Simulation summary

Within MACE-MPA-0 (machine-learned potential), a neutral V_W center in hexagonal W2Ni3Si in P63/mmc (36-atom cell, from the pure elements) is found to have a formation energy E_f of 2.65 eV.
A neutral Te_Zn center (site 2 of 5) in monoclinic CdZn5Se5Te in Cm (36-atom cell, from the pure elements) was studied in DFT (r2SCAN), where its formation energy E_f equals 3.57 eV.
Within DFT (PBE), a neutral V_H center (2-fold site) in orthorhombic BaTiTe2H2 in Pmm2 (under +0.75% of biaxial strain in the (100) plane (on the ordered crystal's own axes), 24-atom cell, from the pure elements) is found to have a formation energy E_f of -0.20 eV.
A neutral C vacancy in TiHfCN in R3m (28-atom cell, from the pure elements) was studied in PET-OMAD-S (machine-learned potential), where its formation energy E_f equals 1.76 eV.
Within MACE-MPA-0 (machine-learned potential), a neutral N_i center in CaF2-type nickel disilicide (24-atom cell, Si-rich) is found to have a formation energy E_f of 0.83 eV.
Within DFT (PBE), a neutral C-on-Si antisite (site 4 of 4) in SnSi4C5 in R3m (30-atom cell, from the pure elements) (remark: doubtful: it includes the strain energy of another functional's geometry) is found to have a formation energy E_f of 3.82 eV.
A neutral Mn_Te center in trigonal Mn3SeTe2 in P-3m1 (24-atom cell, from the pure elements) was studied in SevenNet-l3i5 (machine-learned potential), where its formation energy E_f equals 3.08 eV.
A neutral N-on-C antisite in Ti3CN2 in C2/m (30-atom cell, from the pure elements) was studied in DFT (PBE) (remark: doubtful: it includes the strain energy of another functional's geometry), where its formation energy E_f equals -1.67 eV.
Within PET-OMat-S (machine-learned potential), a neutral Sb vacancy in half-Heusler NiMnSb in F-43m (24-atom cell, from the pure elements) is found to have a formation energy E_f of 3.69 eV.
A neutral Se_Pt center in a sheet of platinum(IV) selenide (PtSe2) (36-atom cell, Se-rich) was studied in DFT (PBE), where its formation energy E_f equals 0.57 eV.
A neutral Ge interstitial in SiGe5N8 in Pm (28-atom cell, from the pure elements) was studied in DFT (PBEsol), where its formation energy E_f equals 4.42 eV.
Within PET-MAD-S 1.6 (machine-learned potential), a neutral As_Ga center (site 2 of 5) in triclinic Ga5AlAs6 in P1 (24-atom cell, from the pure elements) is found to have a formation energy E_f of 2.18 eV.
Within PET-OMat-S (machine-learned potential), a neutral Bi-on-Na antisite in NaBi3 in P63/mmc (24-atom cell, Bi-rich) (remark: doubtful: it relaxed to a cell whose proportions differ from the given one's by over 8%) is found to have a formation energy E_f of 1.21 eV.
A neutral V_K center in rhombohedral KCuNb2O6 in R32 (40-atom cell, from the pure elements) was studied in DFT (PBE), where its formation energy E_f equals 2.27 eV.
A neutral Cu interstitial in Mg3ZnO4 in Pmm2 (under +0.75% of biaxial strain in the (010) plane ({0001} on the underlying hexagonal axes), 32-atom cell, from the pure elements) was studied in DFT (PBEsol), where its formation energy E_f equals 4.25 eV.
A neutral V_Zr center in tetragonal ZrMo2 in I41/amd (under -0.8% of biaxial strain in the (001) plane, 24-atom cell, Zr-rich) was studied in DFT-LDA (remark: doubtful: it includes the strain energy of another functional's geometry), where its formation energy E_f equals 5.81 eV.
A neutral V_Sb center (site 1 of 6) in trigonal InGaSb2 in P3m1 (36-atom cell, from the pure elements) was studied in DFT-LDA (remark: doubtful), where its formation energy E_f equals 2.28 eV.
Within vdW-DF-cx, a neutral V_O center (2-fold site) in rhombohedral BaAl2B2O7 in R32 (48-atom cell, from the pure elements) (remark: doubtful: it includes the strain energy of another functional's geometry) is found to have a formation energy E_f of 5.16 eV.
A neutral Ta-on-Nb antisite (site 1 of 4) in HfTaNb4N6 in Pm (24-atom cell, from the pure elements) was studied in PET-MAD-S 1.6 (machine-learned potential), where its formation energy E_f equals 0.08 eV.
Within PW91, a neutral V_Ti center (site 2 of 2) in tetragonal HfZrTi2O8 in I-4m2 (36-atom cell, from the pure elements) (remark: doubtful: it includes the strain energy of another functional's geometry) is found to have a formation energy E_f of 14.41 eV.
A neutral V_O center (next to 2 Al, 1 Cu and 1 In) in monoclinic Cu2InAlO4 in C2/m (under -0.5% of biaxial strain in the (001) plane (on the ordered crystal's own axes), 32-atom cell, from the pure elements) was studied in DFT (PBEsol), where its formation energy E_f equals 4.00 eV.
A neutral La vacancy in LaAl2Ge2 in P-3m1 (under -1.5% of biaxial strain in the (0001) plane, 45-atom cell, from the pure elements) was studied in PBE+D3 (remark: doubtful: it includes the strain energy of another functional's geometry), where its formation energy E_f equals 2.74 eV.
Within DFT (r2SCAN), a neutral Ta-on-Al antisite (site 1 of 6) in Ti2TaNbAl12 in Pmmm (32-atom cell, from the pure elements) is found to have a formation energy E_f of 0.86 eV.
Within DFT (PBE), a neutral V_N center (next to 6 Zr) in rhombohedral Hf2Zr2N3 in R3m (under -0.8% of biaxial strain in the (0001) plane (on the ordered crystal's own axes), 28-atom cell, from the pure elements) is found to have a formation energy E_f of 3.19 eV.
A neutral F interstitial in MgO in Fm-3m (54-atom cell, Mg-rich) was studied in r²SCAN+rVV10, where its formation energy E_f equals 2.36 eV.
Within DFT (PBE), a neutral V_In center in tetragonal InAlSb2 in P-4m2 (32-atom cell, from the pure elements) is found to have a formation energy E_f of 2.39 eV.
Within PET-OMat-S (machine-learned potential), a neutral V_Rb center in rock salt rubidium hydride (32-atom cell, H-rich) is found to have a formation energy E_f of 1.35 eV.
A neutral C_i center in monoclinic LaIr3 in C2/m (36-atom cell, Ir-rich) was studied in DFT (PBE) (remark: doubtful: it includes the strain energy of another functional's geometry), where its formation energy E_f equals 2.35 eV.
A neutral V_C center in rhombohedral Sc2CO in R-3m (28-atom cell, from the pure elements) was studied in SevenNet-0 (machine-learned potential), where its formation energy E_f equals 1.75 eV.
Within DFT (r2SCAN), a neutral Al vacancy in ZnInAlO4 in R3m (49-atom cell, from the pure elements) is found to have a formation energy E_f of 11.70 eV.
A neutral H_i center in tetragonal diplatinum silicide (24-atom cell, Si-rich) was studied in DFT (PBE) (remark: doubtful: it includes the strain energy of another functional's geometry), where its formation energy E_f equals 1.29 eV.
Within PBE+D3(BJ), a neutral H interstitial in Hf3Zr2Se10 in P-3m1 (45-atom cell, from the pure elements) is found to have a formation energy E_f of 1.00 eV.